Simulation summary

aqueous [Mn(NH3)(H2O)6]²⁺, pentagonal bipyramidal, sextet by B3LYP-D4/C-PCM with no outer waters => d(Mn–NH3) 2.205 Å, shortest Mn–OH2 bond length 2.208 Å, max. manganese–water bond length r(Mn–Ow) 2.433 Å